Crystal  Space group  Functional  Reflectivity for light of wavelength 450 nm [%]  Reflectivity for light of wavelength 550 nm [%]  Reflectivity for light of wavelength 633 nm [%]  Reflectivity for light of wavelength 650 nm [%]
Ca2Mg2Zn15  R-3m  r2SCAN  73  73  70  70
Mg2CuAu8  Immm  r2SCAN  59  71  80  81
Y3Co2Ge7  No. 65  r2SCAN  53  56  54  54
Ba3AuIn  No. 69  r2SCAN  43  52  51  51
rhombohedral Sb  -  r2SCAN+rVV10  78  75  70  70
Sr2CoPdN  P4/mmm  r2SCAN  47  45  48  48
MgPdCu4  F-43m  r2SCAN  62  66  64  64
Mg3Pt4Sn  No. 139  r2SCAN  51  51  61  61
Y4MgAl12  No. 229  r2SCAN  67  66  64  64
YbPdAl  No. 62  r2SCAN  59  62  60  60
SrCu3Si  No. 129  r2SCAN  53  60  61  60
Ca3MgPt8  No. 160  r2SCAN  55  55  60  60
Ir2PtZn8  No. 65  r2SCAN  52  59  63  64
ErMo6S8  No. 148  r2SCAN  39  46  46  45
Ba3Pt4Ge4  No. 71  r2SCAN  34  57  55  55
Sr2Rh5As4  No. 69  r2SCAN  42  46  49  49